Simulation summary

DFT-r2SCAN gives Pb_Ru at the (111) CTB in Ru (ruthenium metal) in Fm-3m, No. 225 (remark: this method missed its lab check; the reference site may not be converged) a change in fault energy per 1% of sites, estimated for a dilute random solid solution of 25.6 mJ/m².
DFT-r2SCAN gives Zn substituting for Cu at an intrinsic stacking fault (ISF) on (111) in Cu (copper) in Fm-3m, No. 225 (remark: this method missed its lab check) a change in fault energy per 1% of sites, estimated for a dilute random solid solution of -2.0 mJ/m².
DFT-r2SCAN gives Li substituting for Ir at an intrinsic stacking fault (ISF) on (111) in Ir (iridium) in Fm-3m, No. 225 (remark: this method missed its lab check) a change in fault energy per 1% of sites, estimated for a dilute random solid solution of -26.5 mJ/m².
DFT-r2SCAN gives Cd on Pt's site at the coherent twin boundary on (111) in Pt in Fm-3m (remark: this method missed its lab check) a change in fault energy per 1% of sites, estimated for a dilute random solid solution of -3.1 mJ/m².